Computed values

With DFT-PBEsol, we obtain for K4ScTaCl12 [R-3m] (remark: doubtful) an electron effective mass m* of 1.82 m₀.

Calculations on ordered ScAl0.5Ga0.5O3 [R-3] (at p = 15 GPa) with rev-vdW-DF2 yield an electron effective mass m* of 2.24 m₀.

With DFT-PBE, we obtain for ordered Sn0.25Ge0.25Si0.5O2 [Amm2] an electron effective mass m* of 0.29 m₀.

With DFT (r2SCAN), we obtain for NaCuS [P4/nmm] (+3% biaxial strain in the (001) plane, other dimensions held) an electron effective mass m* of 0.16 m₀.

Calculations on ordered InTe0.125S0.125Se0.75 [Cm] (+1.6% isotropic strain within the (100) plane) with r2SCAN+D3(BJ) yield an electron effective mass m* of 0.11 m₀.

Calculations on MgZr2O5 [Cmcm] (-1.5% biaxial strain in the (001) plane) with DFT-PBE yield an electron effective mass m* of 1.31 m₀.

With DFT-PBE, we obtain for ordered InGa0.5Al0.5O3 [P-6m2] (+3% isotropic strain within the (11-20) plane) an electron effective mass m* of 0.20 m₀.

With DFT-PBEsol, we obtain for ordered Sr0.5Ca0.5TiO3 [I4mm] an electron effective mass m* of 0.60 m₀.

Calculations on B1 ZnO with WC yield an electron effective mass m* of 0.17 m₀. In the lab, ZnO (P63mc) shows an electron mass of 0.286 m_e (cyclotron mass at 117 meV photon energy, cyclotron resonance).

Calculations on Pb3ZrTi2O9 [Cmmm] with LAK (remark: doubtful) yield an electron effective mass m* of 0.79 m₀.

Calculations on Ga5AlP2As4 [R3] (at p = 4 GPa) with PBEsol+D3 yield an electron effective mass m* of 0.15 m₀.

Calculations on MgGeN2 [R3m] with DFT (r2SCAN) yield an electron effective mass m* of 0.16 m₀.

With AM05, we obtain for ordered Hf0.25Zr0.25Ti0.5O2 [Cmm2] (uniaxially strained by +0.5% along [100]) (remark: doubtful: the result may have an error that comes from the set-up or the analysis) an electron effective mass m* of 1.77 m₀.

Calculations on ordered AlP0.8As0.2 [Imm2] with PBE+D3(BJ) (remark: doubtful) yield an electron effective mass m* of 0.32 m₀.

With DFT (r2SCAN), we obtain for La2HfN2S2 [P-6m2] an electron effective mass m* of 0.30 m₀.

Calculations on ordered Sc0.5Al0.5N [P3m1] with DFT (r2SCAN) (remark: doubtful) yield an electron effective mass m* of 0.79 m₀.

With AM05, we obtain for In3ScAl2N6 [P31m] (-2.4% strain along [11-20], no Poisson relaxation) an electron effective mass m* of 0.20 m₀.

With PBE+D3(BJ), we obtain for ordered Cd0.5Zn0.5S0.75Se0.25 [P3m1] (uniaxially strained by +2.4% along [1-100]) an electron effective mass m* of 0.14 m₀.

Calculations on ordered Zn0.5Cd0.5SiO3 [Cm] with DFT-PBEsol yield an electron effective mass m* of 0.30 m₀.

Calculations on InCu7O4 [C2/m] with DFT (r2SCAN) yield an electron effective mass m* of 0.19 m₀.

Calculations on ilmenite-type NaBiO3 with DFT-PBE yield an electron effective mass m* of 0.35 m₀.

With DFT (r2SCAN), we obtain for AsNbO4 [Cmmm] an electron effective mass m* of 0.28 m₀.

Calculations on YSi2VO8 [I-4m2] (in the InSi2VO8 lattice) with DFT-PBE (remark: doubtful) yield an electron effective mass m* of 2.64 m₀.

Calculations on AlLuO3 [P-3m1] with RPBE yield an electron effective mass m* of 0.38 m₀.